With r2SCAN+rVV10, we obtain for MeSH adsorbed on Co(0001), with a full layer of H in fcc hollows (coverage 1.19 per nm², intact) a deformation energy of the surface of 0.01 eV, a deformation energy of the adsorbate of 0.00 eV, an interaction energy of the deformed adsorbate and surface of -0.32 eV, a nonlocal dispersion term of the adsorption energy of -0.21 eV, a zero-point energy change on adsorption of 0.02 eV and a highest harmonic wavenumber of the adsorbate of 3136 cm-1.
With r2SCAN+rVV10, we obtain for the etch step H(g) → H (on its neighbour Si), with the surface's Ge-Si parted (the first reaction of H• near the Ge-Si dimer bond of (*Si)2(*SiH)GeH) on Si₀.₅Ge₀.₅(100)(2×1) with one H per dimer atom (at a site where one Si atom starts bonded to H at 1.49, Ge at 2.38, Ge at 2.39, Ge at 2.44 Å, 1.22 nm² cell) (remark: one random arrangement of the alloy) a zero-point correction to the reaction energy (from the separated reactants to the product) of 0.20 eV.
With PBEsol + Boltzmann transport with electron-phonon scattering, we obtain for fluorite-type PtGa₂ (remark: the same calculation in r2SCAN missed its lab check on Hall coefficients for a constant mean free path) an ordinary weak-field Hall coefficient at 295 K (negative if electron-like) of 1.64 ×10⁻¹⁰ m³/C and a phonon-limited Hall mobility at 295 K of 15 cm²/(V s).
Calculations on a C atom (bonded to 3 H and Si; one of 3 alike) of intact adsorbed SiMe3(OMe) on bare TiN(100) surface (coverage 0.86 per nm²) with PBEsol ΔSCF on r2SCAN+rVV10 geometries (remark: its lab check passed, but had no case like this; the hole is probably overscreened in this small cell) yield a core-level C 1s binding energy (from the Fermi level, calibrated to one measured line) of 285.59 eV.
With PBEsol, we obtain for ZrO₂:Al,Ta (6.25 and 6.25 cat%, respectively) in the monoclinic P21/c phase (clamped to the polar phase's (001) plane at -2% biaxial strain, in its own lowest orientation, one quasi-random Zr28Al2Ta2O64 cell) (remark: not checked against measurements) a mean static permittivity (at fixed strain) of 20.1, a static permittivity normal to the film (at fixed strain, with its long axis along the film's normal and its twofold axis in the film's plane) of 16.9, a mean optical permittivity of 5.31, a lowest principal static permittivity (at fixed strain) of 16.7, a middle principal static permittivity (at fixed strain) of 21.6 and a highest principal static permittivity (at fixed strain) of 22.1.
Calculations on an In atom (bonded to 6 O; 2.86 Å from the defect) at interstitial H (charge +1; as a hydroxyl; nearest metals Ga at 2.4 Å, Zn at 2.5 Å, Ga at 2.5 Å, Ga at 2.8 Å and In at 2.9 Å) in amorphous In-Ga-Zn oxide (In:Ga:Zn = 2:2:1) with HSE06 on r2SCAN geometries (remark: such values missed their lab check, which had only other elements; a learned potential made the glass; includes a lasting rearrangement of the glass) yield a quadrupole coupling C_Q of ¹¹⁵In of 226 MHz.
Calculations on the bound vacancy–hydrogen pair in hexagonal Hf in P6₃/mmc, no. 194 (H next to 3 Hf) with r2SCAN yield a binding energy of interstitial H to the vacancy (positive if they attract, without zero-point energy) of 0.46 eV and a binding energy of interstitial H to the vacancy (positive if they attract, with zero-point energy) of 0.50 eV.
Calculations on NH2NH adsorbed on Ru(0001) precovered with 1.9 (Cp) per nm² (1.59 nm² cell) with rev-vdW-DF2 (remark: this method missed its lab check on clean surfaces) yield a formation energy (against NH3(g) and H2(g)) of 0.38 eV.
With PBE0-D3(BJ)//ωB97X-D3(BJ), we obtain for dissociative ionization of gaseous GeH(GeH₃) to GeH⁺ + GeH₃ + 2e⁻ by electron impact (remark: not checked against measurements) a thermochemical threshold energy at 0 K of 10.18 eV.
Calculations on dissociative electron ionisation of an isolated SiH₂(NCO) molecule giving neutral SiH(NCO), H⁺ and 2 outgoing electrons with B2GP-PLYP-D3(BJ)//ωB97X-D3(BJ) (remark: not checked against measurements) yield a thermochemical threshold energy at 0 K of 16.11 eV.
With r2SCAN+rVV10, we obtain for Lu-doped monoclinic HfO₂ (P21/c) with Lu on 18.8% of cation sites and charge-compensating vacancies on 4.69% of O sites (stress-free, one quasi-random Hf26Lu6O61 cell) a mean static permittivity (at fixed strain) of 16.3, a lowest principal static permittivity (at fixed strain) of 14.5, a middle principal static permittivity (at fixed strain) of 16.7 and a highest principal static permittivity (at fixed strain) of 17.7.
Calculations on the aqueous species Fe(C₂H₅N₄)(OH)(H₂O)₄³⁺ (octahedral, sextet, ligand bound by 1 ring N, protonated at ring N ×2; ligand, in any protonation state: 3-amino-1,2,4-triazole) with B3LYP-D4/C-PCM with 12 explicit outer waters yield a mean bond length from Fe to the ligand's ring N of 2.164 Å, a mean bond length from Fe to hydroxide of 1.900 Å, a mean bond length from Fe to water of 2.070 Å, a number of hydrogen bonds donated to the outer waters of 10 and a number of hydrogen bonds accepted from the outer waters of 2.
Calculations on Ni4B3 in Pnma with r2SCAN+rVV10//rev-vdW-DF2 (remark: not checked against measurements) yield a formation energy of -0.29 eV/atom. Experiment gives Ni4B3 (Pnma) a formation enthalpy of -179.1 kJ/mol, or -0.2652 eV/atom (orthorhombic, 298 K).
Calculations on the Cl–Mn pair (neutral atoms, isolated) (lowest electronic state found, spin-unrestricted) with scalar-relativistic MP2 (remark: unlike r2SCAN's) yield a net number of unpaired spins (0.4 Å apart) of 0.00, a net number of unpaired spins (0.9 Å apart) of 0.00 and a net number of unpaired spins (1 Å apart) of 2.
With PBE0-D3(BJ), we obtain for the gas-phase reaction SiH3(NsBu2) → SiH(NsBu2) + H2 a magnitude of the transition state's imaginary frequency of 1177 cm-1, a shortest Si-H distance in the transition state (breaking bond) of 1.531 Å, a longest Si-H distance in the transition state (breaking bond) of 1.682 Å and a H-H distance in the transition state (forming bond) of 1.128 Å.
Calculations on a Zn atom (bonded to 4 O; 3.40 Å from the defect) at interstitial H (charge -1; as a hydroxyl; nearest metals Zn at 2.4 Å, In at 2.5 Å, In at 2.5 Å, In at 2.6 Å and Ga at 2.9 Å) in InGaZnO₄ (amorphous, low density, 5.53 g/cm³) with LAK on r2SCAN geometries (remark: such values missed their lab check; a learned potential made the glass; it may ionize in a larger cell; metals trap two of the electrons, and in HSE06 such forms are almost never as stable as charge +1) yield a quadrupole coupling C_Q of ⁶⁷Zn of 23.6 MHz.